Compound	Case	Functional	Remark	Result
amorphous phase of In-Ga-Zn-O with 4:1:1 cation stoichiometry	O atom (bonded to 4 In; 3.46 Å from the defect) at interstitial H (charge +1; as a hydroxyl; nearest metals In at 2.7 Å, Zn at 2.7 Å, Zn at 2.8 Å, In at 2.8 Å and In at 2.9 Å)	HSE06 on r²SCAN geometries	such values missed their lab check; a learned potential made the glass	NQCC C_Q for ¹⁷O 1.75 MHz
amorphous In-Ga-Zn oxide (In:Ga:Zn = 1:3:2)	O atom (bonded to 2 In and 1 Ga at 1.87 to 2.20 Å), defect-free, quenched sample 8	HSE06 on r²SCAN geometries	such values missed their lab check; a learned potential made the glass	NQCC C_Q for ¹⁷O 4.18 MHz
amorphous phase of In-Ga-Zn-O with 10:1:1 cation stoichiometry	O atom (bonded to 3 In at 2.06 to 2.09 Å), defect-free, melt-quenched sample 5	HSE06 on r²SCAN geometries	such values missed their lab check; a learned potential made the glass	NQCC C_Q for ¹⁷O 5.13 MHz
amorphous phase of In-Ga-Zn-O with 3:2:1 cation stoichiometry	O atom (bonded to 3 In and 1 Ga at 1.97 to 2.15 Å), defect-free, melt-quenched sample 3	r2SCAN	such values missed their lab check; a learned potential made the glass; the sign means little, as η is near 1	NQCC C_Q for ¹⁷O 0.75 MHz; η (EFG) 0.94
amorphous ternary oxide containing gallium and zinc in a mole ratio of 2 to 1	O atom (bonded to 2 Ga and 1 Zn; 3.77 Å from the defect) at an O vacancy (charge +2; the missing O was bonded to 2 Ga and 1 Zn; nearest metals Ga at 1.9 Å, Ga at 2.0 Å, Zn at 2.0 Å, Zn at 3.2 Å and Ga at 3.3 Å)	r2SCAN	such values missed their lab check; a learned potential made the glass; includes a lasting rearrangement of the glass	NQCC C_Q for ¹⁷O 4.91 MHz; η (EFG) 0.80
amorphous phase of In-Ga-Zn-O with 1:1:2 cation stoichiometry	O atom (bonded to 1 Ga and 2 Zn; 2.58 Å from the defect) at an O vacancy holding one H (charge -1; as H on metal; the missing O was bonded to 1 In and 3 Zn; nearest metals Zn at 1.7 Å, In at 1.8 Å, Zn at 2.2 Å, Zn at 2.5 Å and Zn at 3.5 Å)	r2SCAN	such values missed their lab check; a learned potential made the glass; it may ionize in a larger cell; metals trap two of the electrons, and in HSE06 such forms are almost never as stable as charge +1	NQCC C_Q for ¹⁷O 4.83 MHz; η (EFG) 0.67
amorphous ternary oxide containing gallium and zinc in a mole ratio of 5 to 1	O atom (bonded to 3 Ga; to 4 Ga without the defect; 3.52 Å from the defect) at an O vacancy holding two H (charge +2; as one H on metal and a hydroxyl; the missing O was bonded to 3 Ga; nearest metals Ga at 1.6 Å, Ga at 2.6 Å, Ga at 3.0 Å, Ga at 3.3 Å and Ga at 3.3 Å)	LAK on r²SCAN geometries	such values missed their lab check; a learned potential made the glass	NQCC C_Q for ¹⁷O 4.03 MHz
amorphous ternary oxide containing indium and gallium in a mole ratio of 3 to 1	O atom (bonded to 3 In; 2.80 Å from the defect) at interstitial H (charge -1; as H on metal; nearest metals In at 1.8 Å, In at 1.9 Å, Ga at 2.8 Å, In at 3.1 Å and In at 3.4 Å)	HSE06 on r²SCAN geometries	such values missed their lab check; a learned potential made the glass; usually not the lowest form at this charge	NQCC C_Q for ¹⁷O 6.70 MHz
amorphous ternary oxide containing gallium and zinc in a mole ratio of 1 to 1	O atom (bonded to 1 Ga and 2 Zn; 3.45 Å from the defect) at interstitial H (charge +1; as a hydroxyl; nearest metals Ga at 2.4 Å, Zn at 2.6 Å, Ga at 3.2 Å, Zn at 3.4 Å and Zn at 3.6 Å)	HSE06 on r²SCAN geometries	such values missed their lab check; a learned potential made the glass; includes a lasting rearrangement of the glass	NQCC C_Q for ¹⁷O 4.40 MHz
amorphous ternary oxide containing indium and zinc in a mole ratio of 1 to 3	O atom (bonded to 3 In; 3.41 Å from the defect) at an O vacancy holding one H (charge -1; as H on metal; the missing O was bonded to 3 In and 1 Zn; nearest metals In at 1.6 Å, In at 2.0 Å, Zn at 2.3 Å, In at 2.7 Å and In at 3.6 Å)	r2SCAN	such values missed their lab check; a learned potential made the glass; it may ionize in a larger cell; metals trap two of the electrons, and in HSE06 such forms are almost never as stable as charge +1	NQCC C_Q for ¹⁷O 4.56 MHz; η (EFG) 0.23
amorphous In-Ga-Zn oxide (In:Ga:Zn = 5:1:6)	O atom (bonded to 2 In and 1 Zn; 3.76 Å from the defect) at interstitial H (charge +1; as a hydroxyl; nearest metals Zn at 2.5 Å, Zn at 2.5 Å, Zn at 2.5 Å, Zn at 2.6 Å and Zn at 2.8 Å)	r2SCAN	such values missed their lab check; a learned potential made the glass; includes a lasting rearrangement of the glass	NQCC C_Q for ¹⁷O 4.46 MHz; η (EFG) 0.80
amorphous ternary oxide containing indium and gallium in a mole ratio of 2 to 1	O atom (bonded to 4 In; 3.56 Å from the defect) at an O vacancy (charge +2; the missing O was bonded to 2 In and 1 Ga; nearest metals Ga at 2.0 Å, In at 2.0 Å, In at 2.5 Å, In at 3.4 Å and In at 3.4 Å)	LAK on r²SCAN geometries	such values missed their lab check; a learned potential made the glass	NQCC C_Q for ¹⁷O -2.63 MHz
amorphous phase of In-Ga-Zn-O with 2:3:1 cation stoichiometry	O atom (bonded to 1 In and 2 Ga at 1.84 to 2.07 Å), defect-free, melt-quenched sample 6	HSE06 on r²SCAN geometries	such values missed their lab check; a learned potential made the glass	NQCC C_Q for ¹⁷O 5.57 MHz
amorphous ternary oxide containing indium and gallium in a mole ratio of 1 to 5	O atom (bonded to 3 Ga; 1.87 Å from the defect) at an O vacancy with one H 3.2 Å away (charge -1; as H on metal; the missing O was bonded to 3 Ga; the metals nearest to the vacant site are Ga at 1.6 Å, In at 1.8 Å, Ga at 2.1 Å, Ga at 3.1 Å and Ga at 3.4 Å)	LAK on r²SCAN geometries	such values missed their lab check; a learned potential made the glass; metals trap two of the electrons, and in HSE06 such forms are almost never as stable as charge +1	NQCC C_Q for ¹⁷O 5.27 MHz
amorphous ternary oxide containing indium and gallium in a mole ratio of 1 to 2	O atom (bonded to 3 Ga at 1.86 to 2.06 Å), defect-free, melt-quenched sample 7	r2SCAN	such values missed their lab check; a learned potential made the glass; the sign means little, as η is near 1	NQCC C_Q for ¹⁷O 4.47 MHz; η (EFG) 0.91
amorphous ternary oxide containing indium and zinc in a mole ratio of 2 to 1	O atom (bonded to 3 In and 1 Zn; 3.38 Å from the defect) at interstitial H (charge -1; as a hydroxyl; nearest metals Zn at 2.5 Å, Zn at 2.6 Å, Zn at 2.6 Å, In at 2.7 Å and In at 2.8 Å)	LAK on r²SCAN geometries	such values missed their lab check; a learned potential made the glass; it may ionize in a larger cell; metals trap two of the electrons, and in HSE06 such forms are almost never as stable as charge +1; the sign means little, as η is near 1	NQCC C_Q for ¹⁷O 1.77 MHz
amorphous ternary oxide containing gallium and zinc in a mole ratio of 1 to 2	O atom (bonded to 4 Zn; 3.89 Å from the defect) at an O vacancy holding one H (charge -1; as H on metal; the missing O was bonded to 1 Ga and 3 Zn; nearest metals Zn at 1.8 Å, Zn at 1.9 Å, Zn at 1.9 Å, Ga at 2.3 Å and Zn at 3.2 Å)	HSE06 on r²SCAN geometries	such values missed their lab check; a learned potential made the glass; metals trap two of the electrons, and in HSE06 such forms are almost never as stable as charge +1	NQCC C_Q for ¹⁷O 2.45 MHz
amorphous phase of In-Ga-Zn-O with 3:1:2 cation stoichiometry	O atom (bonded to 1 In, 1 Ga and 1 Zn; to 1 In, 2 Ga and 1 Zn without the defect; 2.06 Å from the defect) at an O vacancy (charge +2; the missing O was bonded to 1 In, 1 Ga and 1 Zn; nearest metals Zn at 1.8 Å, Ga at 2.0 Å, In at 2.6 Å, In at 3.3 Å and In at 3.4 Å)	HSE06 on r²SCAN geometries	such values missed their lab check; a learned potential made the glass; the structure isn't a minimum in HSE06	NQCC C_Q for ¹⁷O 6.59 MHz
amorphous ternary oxide containing indium and gallium in a mole ratio of 1 to 1	O atom (bonded to 1 In and 3 Ga; to 1 In and 2 Ga without the defect; 2.33 Å from the defect) at interstitial H (charge -1; as H on metal; nearest metals Ga at 1.5 Å, Ga at 1.7 Å, Ga at 2.9 Å, In at 3.0 Å and In at 3.3 Å)	HSE06 on r²SCAN geometries	such values missed their lab check; a learned potential made the glass; usually not the lowest form at this charge	NQCC C_Q for ¹⁷O 5.31 MHz
Ga2O3 with an amorphous structure	O atom (bonded to 3 Ga at 1.82 to 1.97 Å), defect-free, melt-quenched sample 8	HSE06 on r²SCAN geometries	such values missed their lab check; a learned potential made the glass	NQCC C_Q for ¹⁷O 5.92 MHz
amorphous phase of In-Ga-Zn-O with 2:1:3 cation stoichiometry	O atom (bonded to 4 Zn; 3.21 Å from the defect) at an O vacancy holding one H (charge -1; as H on metal; the missing O was bonded to 3 In and 1 Zn; nearest metals In at 2.0 Å, In at 2.1 Å, Zn at 2.4 Å, Zn at 3.2 Å and Zn at 3.2 Å)	LAK on r²SCAN geometries	such values missed their lab check; a learned potential made the glass; it may ionize in a larger cell; metals trap two of the electrons, and in HSE06 such forms are almost never as stable as charge +1; includes a lasting rearrangement of the glass	NQCC C_Q for ¹⁷O 1.73 MHz
amorphous phase of In-Ga-Zn-O with 1:2:1 cation stoichiometry	O atom (bonded to 1 In, 1 Ga and 2 Zn; 2.59 Å from the defect) at interstitial H (charge -1; as H on metal; nearest metals Ga at 1.6 Å, Zn at 2.6 Å, Ga at 2.8 Å, Zn at 2.9 Å and In at 3.0 Å)	r2SCAN	such values missed their lab check; a learned potential made the glass; usually not the lowest form at this charge; includes a lasting rearrangement of the glass; the sign means little, as η is near 1	NQCC C_Q for ¹⁷O 2.61 MHz; η (EFG) 0.92
amorphous phase of In-Ga-Zn-O with 5:1:3 cation stoichiometry	O atom (bonded to 4 In; 3.77 Å from the defect) at an O vacancy with one H 2.4 Å away (charge -1; as H on metal; the missing O was bonded to 2 In, 1 Ga and 1 Zn; the metals nearest to the vacant site are In at 1.5 Å, In at 1.8 Å, Zn at 2.6 Å, Ga at 2.9 Å and Zn at 3.7 Å)	LAK on r²SCAN geometries	such values missed their lab check; a learned potential made the glass; it may ionize in a larger cell; metals trap two of the electrons, and in HSE06 such forms are almost never as stable as charge +1; the sign means little, as η is near 1	NQCC C_Q for ¹⁷O -2.13 MHz
amorphous phase of In-Ga-Zn-O with 1:1:4 cation stoichiometry	O atom (bonded to 2 Ga and 1 Zn; 2.82 Å from the defect) at an O vacancy holding one H (charge -1; as H on metal; the missing O was bonded to 1 In, 1 Ga and 2 Zn; nearest metals Ga at 1.9 Å, Zn at 2.1 Å, In at 2.4 Å, Zn at 2.6 Å and In at 3.3 Å)	LAK on r²SCAN geometries	such values missed their lab check; a learned potential made the glass; it may ionize in a larger cell; metals trap two of the electrons, and in HSE06 such forms are almost never as stable as charge +1	NQCC C_Q for ¹⁷O 3.77 MHz